At the DFT (r2SCAN) level, the F-vacancy pair (FO–VO) in monoclinic HfO2 (on O bonded to 4 Hf at 2.20 Å on average and O bonded to 3 Hf at 2.08 Å on average, magnetization 1 μB per cell at charge +2 and 0 μB per cell at charge +1, not the lowest-energy form at charge +2) (remark: the pair isn't bound at some charges; such energies were too low in their lab check) shows a vertical emission energy for radiative electron capture at charge state +2 of 0.97 eV and a vertical defect-to-conduction-band transition energy, initial charge +1 of 2.84 eV.